When the initial uptake of tricarbonyl(2,3-dimethylbutadiene)ruthenium after the inhibitor butanal (100 Pa; a full layer wherever it stays) on bare Ru(0001) versus amorphous Si3N4 with 4.3 NH2 and 4.3 NH per nm² (precursor at 10 Pa) is calculated with transition-state theory on rev-vdW-DF2//r²SCAN+rVV10 (no better than guessing on published processes) (remark: this method missed its lab check on sticking probabilities; first steps on ideal surfaces, not a film's selectivity; one patch of a glass that a learned potential made; the slab has a lower form; this approach missed its lab check on selectivity; uptake on Ru(0001) may be too high), the log10 of the Ru(0001)/Si3N4 uptake rate ratio at 150 °C is -0.4, the log10 of the Ru(0001)/Si3N4 uptake rate ratio at 250 °C is -0.8 and the log10 of the Ru(0001)/Si3N4 uptake rate ratio at 350 °C is -1.9.